Simulation summary

We ran r2SCAN+rVV10 on a substitutional La impurity at the Th site in K₂BaThS₄ (P2/m) (substituted fraction x = 1/4) and found that its ΔE_sub is 1.8 eV.
When a substitutional Al impurity at the Pt site (next to 5 Ag and 3 Pt) in Sr₂Pt₅Ag₅ (Pmmm) (substituted fraction x = 1/10) is calculated with r2SCAN meta-GGA, the ΔE_sub is -0.7 eV.
We ran SCAN+rVV10 on a substitutional Re impurity at the Sn site in chalcopyrite zinc tin arsenide (substituted fraction x = 1/8) (remark: doubtful: it includes the strain energy of another functional's geometry) and found that its ΔE_sub is 2.5 eV.
When a substitutional Y impurity at the Ba site (18-fold site) in Ba₃Ir₄Ge₁₆ (Fmmm) (substituted fraction x = 1/6) is calculated with GGA-PBEsol, the ΔE_sub is 0.7 eV.
When a substitutional Hf impurity at the W site in wolframite-type magnesium tungsten oxide (P2/c) (substituted fraction x = 1/8) is calculated with GGA-PBEsol (remark: doubtful: two programs disagree under PBEsol), the ΔE_sub is 1.7 eV.
When Pd substituting for Si in C54 TiSi2 (Fddd) (1 in 24) is calculated with HSE06 hybrid DFT, the ΔE_sub is 1.1 eV.
We ran DFT-LDA on Pb substituting for Ga in InGaSSe (C2/m) (1 in 6) (remark: doubtful: it includes the strain energy of another functional's geometry) and found that its ΔE_sub is 0.9 eV.
When a substitutional Sr impurity at the Ca site (8-fold site) in Ca₄IrO₆ (R-3c) (substituted fraction x = 1/16) is calculated with r2SCAN meta-GGA, the ΔE_sub is 0.2 eV.
We ran optB88-vdW on Y substituting for Ta in TaSn3SSe7 (P3m1) (1 in 4) (remark: doubtful: it includes the strain energy of another functional's geometry) and found that its ΔE_sub is -3.4 eV.
We ran PET-OMat-S (machine-learned potential) on a substitutional Ti impurity at the Fe site in KFeSe₂ (C2/c) (substituted fraction x = 1/8) and found that its ΔE_sub is -2.6 eV.
When a substitutional Sc impurity at the Mo site in TaMoSi₂C₄ (P3m1) (substituted fraction x = 1/4) is calculated with r2SCAN meta-GGA, the ΔE_sub is -1.3 eV.
We ran SCAN+rVV10 on a substitutional Mn impurity at the Ni site in MgNi₂P₂ (I4/mmm) (substituted fraction x = 1/10) (remark: doubtful: it includes the strain energy of another functional's geometry) and found that its ΔE_sub is 0.4 eV.
When a substitutional S impurity at the As site (site 4 of 7) in Ga₄Al₃As₇ (Imm2) (substituted fraction x = 1/14) is calculated with r2SCAN meta-GGA, the ΔE_sub is 0.7 eV.
We ran r2SCAN meta-GGA on a substitutional Ta impurity at the Cr site in CrAuSe₄ (P2/m) (substituted fraction x = 1/4) and found that its ΔE_sub is 0.5 eV.
When Sn substituting for Al (site 3 of 4) in Ga2Al4P5As (Cm) (1 in 12) is calculated with PET-MAD-S 1.6 (machine-learned potential), the ΔE_sub is 1.5 eV.
We ran rSCAN on a substitutional Pb impurity at the Sn site (site 1 of 3) in ordered Sn₀.₃Ge₀.₆Si₀.₁ (Cm) (substituted fraction x = 1/9) (remark: doubtful: it includes the strain energy of another functional's geometry) and found that its ΔE_sub is 0.6 eV.